Calculations on USn (R-3m) with GGA-PBEsol yield a ΔHf of 0.10 eV per atom.
With GGA-PBEsol, we obtain for U3Si2C2 (I4/mmm) a ΔHf of -0.23 eV per atom.
Calculations on Ag₃Cd (#194) with SevenNet-l3i5 (machine-learned potential) yield a ΔHf of -0.05 eV per atom.
Calculations on C₂GaSiTi₄ (#187) with r²SCAN+SOC yield a ΔHf of -0.89 eV per atom.
With PET-MAD-S 1.6 (machine-learned potential), we obtain for MgMoZr₂ (#123) a ΔHf of -0.03 eV per atom.
With r²SCAN+D3(BJ), we obtain for LiNaNb₂S₄ (#164) a ΔHf of -1.57 eV per atom.
With PET-OMat-S (machine-learned potential), we obtain for Br₆CsPSn (#149) a ΔHf of -0.92 eV per atom.
Calculations on Co2Zn2GaSn (Amm2) with r²SCAN yield a ΔHf of -0.05 eV per atom.